{"compound": "AsGeSe", "system": "2D form", "method": "r²SCAN", "E_vac − E_CBM [eV]": 4.08}
{"compound": "In7GaSe8", "space_group": "R3m", "system": "sheet, 1 layer", "method": "HSE06+D3", "remark": "doubtful", "E_vac − E_CBM [eV]": 4.11}